DFT results

Formula & System & Method & Remark & Interaction energy (1 Å apart) [eV] & Interaction energy (1.1 Å apart) [eV] & Interaction energy (1.2 Å apart) [eV] & Interaction energy (1.3 Å apart) [eV] & Interaction energy (1.4 Å apart) [eV] & Interaction energy (1.5 Å apart) [eV] \\
\hline
isolated neutral Cl–Ca atom pair & ΔE = E_pair − ΣE_atom, lowest electronic state identified & scalar-relativistic Hartree-Fock & not checked against measurements & 89.60 & 61.29 & 43.26 & 30.83 & 21.69 & 14.39 \\